Calculated properties

Crystal & Space group & System & Theory & Calculated band gap E$_g$ [eV] & experimental value \\
\hline
cassiterite (SnO$_2$) & - & -0.5% uniaxial strain along [001] & DFT-r2SCAN & 1.70 & unstrained SnO2 (P42/mnm): band gap 3.6 eV (bulk) \\
ordered In$_{0.25}$Al$_{0.75}$As & #215 & - & DFT-PBE & 1.15 & - \\